Computed values

reaction MoCp2Cl2* → Mo(cyclo[CCHCHCHCH])CpCl2* + H* on Mo(110) precovered with 5.7 CH3 per nm², simulation cell of 1.75 nm² in the surface plane
functional: harmonic transition-state theory on r2SCAN+rVV10//rev-vdW-DF2
remark: the same calculation in rev-vdW-DF2 missed its lab check on clean surfaces' barriers; any barrier to entering the layer is left out; may be too fast, as any rise to the separated fragments isn't counted
log10 of the reaction probability per collision from the gas (300 °C, if the layer doesn't block it): 0.0